Computed values

crystal & space group & system & method & remark & result \\
\hline
hexagonal Ta$_2$NbN$_3$ & P$\bar{6}$, #174 & - & PBEsol & - & cell volume per atom 11 Å^3/atom \\
In5GaAs6 & Cm & (010) surface, 19.5 Å film & PET-OMat-S (machine-learned potential) & - & surface energy 0.4 J m-2 \\
tetragonal In$_2$AlSb$_3$ & I$\bar{4}$m2, #119 & (100)-oriented surface, thickness t = 9.2 Å & HSE06 & - & ionisation energy 5.0 eV \\
Cr3Si-type triniobium aluminide & - & substitutional Ge on the Al site, 1 out of 8 & r2SCAN & - & average DOS within approximately ±0.4 eV of the Fermi level 1.176 states/eV per atom \\
antifluorite potassium monoxide & - & (110)-oriented surface, thickness t = 4.5 Å & r2SCAN & - & surface energy 0.3 J m-2 \\
trigonal MgZnSe$_2$ & P3m1, #156 & neutral H at an interstitial site, supercell of 36 atoms & PBEsol & - & total magnetization of the cell 1 μ_B; largest atomic spin magnetic moment 0.230 μ_B \\
In3GaSe4 & - & sheet & r2SCAN+D4 & doubtful & E$_{vac}$ − E$_{CBM}$ 4.2 eV \\
rhombohedral Sn$_2$CGe & R3m, #160 & - & MACE-MPA-0 (machine-learned potential) & - & polycrystalline shear modulus in the Voigt-Reuss-Hill approximation 24.99 GPa; aggregate Young's modulus Y (VRH) 67.33 GPa; elastic modulus C$_{11}$ 105.8 GPa; elastic modulus C$_{12}$ 52.72 GPa; elastic modulus C$_{13}$ 56.73 GPa; elastic modulus C$_{33}$ 118.6 GPa \\
tetragonal CuAlSiSe$_4$ & I$\bar{4}$, #82 & neutral Se antisite on the Si site, supercell of 35 atoms & PBE & - & average nearest-neighbor outward relaxation at the defect site 0.279 Å; largest host-atom relaxation distance 0.291 Å \\
YTaW4 & F-43m & - & PBEsol & - & average DOS within approximately ±0.4 eV of the Fermi level 0.470 states/eV per atom \\
wurtzite AlSb & P63mc & (11-20) surface, 10.9 Å film & RPBE & doubtful: it includes the strain energy of another functional's geometry & surface energy 0.4 J m-2 \\
orthorhombic FeSbAs & Pmn2$_1$, #31 & - & PBE & - & E$_f$ -0.1 eV atom⁻¹ \\